DFT results

In3Al2As2Sb3 in R3m was studied in r2SCANh, where its calculated minimum direct band gap equals 0.300 eV. LiAgScAlS4 in I-4 was studied in HSE06, where its calculated minimum direct band gap equals 3.717 eV, its G_H equals 16.18 GPa, its VRH Young's modulus equals 43.79 GPa, its C11 equals 63.70 GPa, its C12 equals 43.03 GPa and its C13 equals 42.73 GPa. Within GLLB-SC, NaMg2AlSeS3 in Cm (-1% biaxial strain in the (010) plane) is found to have a calculated minimum direct band gap of 5.941 eV. C8H4P2 in P21/c was studied in r2SCAN, where its calculated minimum direct band gap equals 2.231 eV. Ba2Sr2PbGeS8 in Pm was studied in MS1, where its calculated minimum direct band gap equals 1.859 eV. Within HSE06, Sn2GeS6 in P-3m1 is found to have a calculated minimum direct band gap of 1.898 eV. Within HSEsol, TiSOCl6 in P-1 (pressure: 1 GPa) is found to have a calculated minimum direct band gap of 3.604 eV. C2N2S3 in Pnma (pressure: 8 GPa) was studied in HSE06+D3, where its calculated minimum direct band gap equals 3.400 eV. A 2D sheet of BiSbTe3 (+4% uniaxial strain along the shortest lattice vector) was studied in HSEsol, where its calculated minimum direct band gap equals 1.160 eV. Cd4SeTe3 in P3m1 (lattice parameters set to Cd4STe3 values) was studied in HSE12, where its calculated minimum direct band gap equals 1.549 eV. Within HSE06+D3(BJ), C10H10Br6IN2P in C2/m is found to have a calculated minimum direct band gap of 1.745 eV. Within HLE16, cesium copper tribromide (CsCuBr3) in I4/mmm (under uniaxial strain of +2.4% in the [001] direction) is found to have a calculated minimum direct band gap of 0.346 eV. Within HSE06, BaAg2GeSSe3 in Cm (under uniaxial strain of -2.25% in the [100] direction, other dimensions fixed) is found to have a calculated minimum direct band gap of 1.597 eV, a strain energy E_s of 1.805 meV atom⁻¹ and a stress along the uniaxial loading direction (positive for tension) of -0.985 GPa. Within r2SCAN+D4, Sb2Se2Te in R3m (+0.75% shear strain between [11-20] and [1-100]) is found to have a calculated minimum direct band gap of 0.552 eV. NS2 in P42nm (pressure: 2 GPa) was studied in HSE06+D3(BJ), where its calculated minimum direct band gap equals 2.099 eV. Within SCAN, In4GaB2P7 in Imm2 (under biaxial strain of +3% in the (010) plane) is found to have a calculated minimum direct band gap of 0.624 eV.